Computed values

We ran GGA-PBEsol on BeCd2Te2Se (space group No. 8) and found that its hole mass (harmonic mean over directions) is 0.215 m_e, its shear modulus (Hill average) is 16.49 GPa, its Young's modulus (Hill average) is 44.32 GPa, its Poisson's ratio (Hill average) is 0.344 and its longitudinal speed of sound in a polycrystal is 3.513 km/s.

We ran DFT-LDA on Na2GeMoN4 (space group No. 82) and found that its computed smallest direct gap is 2.037 eV.